DFT results

Within DD-RSH-CAM, Na on Al's site in zinc-blende AlAs (F-43m) is found to have a dNN(Na–As) at q = -2 of 2.59 Å and a Na displacement from the ideal lattice site, charge state -2 of 0.03 Å.
Within DFT-HSE06, Na on Al's site in CuAu-ordered GaAlAs2 (P-4m2) (an ordered alloy) is found to have a dNN(Na–As) at q = 0 of 2.67 Å, a Na displacement from the ideal lattice site, charge state 0 of 0.32 Å, a dNN(Na–As) at q = -1 of 2.65 Å, a Na displacement from the ideal lattice site, charge state -1 of 0.30 Å, a dNN(Na–As) at q = -2 of 2.62 Å and a Na displacement from the ideal lattice site, charge state -2 of 0.02 Å.